Computed values

Within BEEF-vdW, rhombohedral GdBaO2 (R-3m) is found to have a theoretical bandgap energy of 0.00 eV.

ZnInAsTe (R3m) was studied in DD-RSH-CAM with spin-orbit coupling, where its theoretical bandgap energy equals 1.01 eV.

Within HSE06 hybrid DFT, Ga8As7P (F-43m) is found to have a theoretical bandgap energy of 1.43 eV.

cubic Rh2HgS4 (Fd-3m) was studied in HSE06 hybrid DFT, where its theoretical bandgap energy equals 1.69 eV.

cubic Mg2Ge3O8 (P4_332) was studied in evGW0, where its theoretical bandgap energy equals 6.70 eV.

Within G0W0 with spin-orbit coupling, monoclinic ScBi15O24 (Pm) is found to have a theoretical bandgap energy of 2.66 eV.

trigonal SnHgB4C16N16 (P-3m1) was studied in HSE06+D3, where its theoretical bandgap energy equals 4.71 eV.

monoclinic W11Zn12TeO48 (C2) was studied in r²SCANh, where its theoretical bandgap energy equals 4.18 eV.

orthorhombic V16RuTi7O32 (I222) was studied in HSE06 hybrid DFT, where its theoretical bandgap energy equals 0.97 eV.

tetragonal AgPd5Te (P4/mmm) was studied in r2SCAN meta-GGA, where its theoretical bandgap energy equals 0.00 eV.

Within r2SCAN meta-GGA, orthorhombic RhNiGd (Imma) is found to have a theoretical bandgap energy of 0.00 eV.

hexagonal Al3CuSc2 (P6_3/mmc) was studied in r2SCAN meta-GGA, where its theoretical bandgap energy equals 0.00 eV.

Within HSE06 hybrid DFT, tetragonal Bi2SmO4Cl (P4/mmm) (remark: 4f levels left out) is found to have a theoretical bandgap energy of 2.31 eV.

tetragonal SnThTe (P4/nmm) was studied in r²SCAN+rVV10, where its theoretical bandgap energy equals 0.00 eV.

Within HSE06 hybrid DFT, spinel cobalt gallate is found to have a theoretical bandgap energy of 3.57 eV. As measured, CoGa2O4 (Fd-3m) has an optical gap of 3.55 eV (spinel, single crystal, pseudo-direct, optical absorption).

Li2Sn2S3 (C2/m) was studied in G0W0 with spin-orbit coupling, where its theoretical bandgap energy equals 0.97 eV.

Au2Zn (I4/mmm) was studied in r2SCAN meta-GGA, where its theoretical bandgap energy equals 0.00 eV.

Within HSE06 hybrid DFT, AlAsO4 (Pbcn) is found to have a theoretical bandgap energy of 2.76 eV.

cubic Pb6SiO8 (F-43m) was studied in HSE06 hybrid DFT, where its theoretical bandgap energy equals 3.12 eV.

trigonal Ga3Au4Sb3 (P3m1) was studied in r2SCAN meta-GGA, where its theoretical bandgap energy equals 0.00 eV.

orthorhombic Sr2Na3SbO6 (Fddd) was studied in r2SCAN meta-GGA, where its theoretical bandgap energy equals 3.01 eV.

monoclinic ZnCu2SiSe2S2 (C2) was studied in HSE06 hybrid DFT, where its theoretical bandgap energy equals 2.47 eV.

tetragonal Cd3Mg2TeS4 (I-4m2) was studied in DD-RSH-CAM with spin-orbit coupling, where its theoretical bandgap energy equals 2.19 eV.

monoclinic Ti12Hf4MgBa15O48 (Cm) was studied in HSE06 hybrid DFT, where its theoretical bandgap energy equals 4.14 eV.

Within an optimally tuned hybrid, KMgBO3 (P213) is found to have a theoretical bandgap energy of 8.45 eV.

Within r2SCAN meta-GGA, tetragonal Cd4Te3Se (I-42m) is found to have a theoretical bandgap energy of 1.05 eV.

Within r²SCAN0, Ca7Cd(O2)8 (P1) is found to have a theoretical bandgap energy of 6.04 eV.

Heusler InMnNi2 was studied in r2SCAN meta-GGA, where its theoretical bandgap energy equals 0.00 eV.

monoclinic MnZnSi2O6 (P2_1/c) was studied in r²SCANh, where its theoretical bandgap energy equals 3.92 eV.

rhombohedral Al4Ta2C5 (R-3m) was studied in DFT (PBEsol), where its theoretical bandgap energy equals 0.00 eV.

trigonal CdSb2 (P-3m1) was studied in HSE06 hybrid DFT, where its theoretical bandgap energy equals 0.00 eV.

Within HSE06 hybrid DFT, monoclinic CuCrP2Se6 (copper chromium selenophosphate) (C2) is found to have a theoretical bandgap energy of 1.37 eV.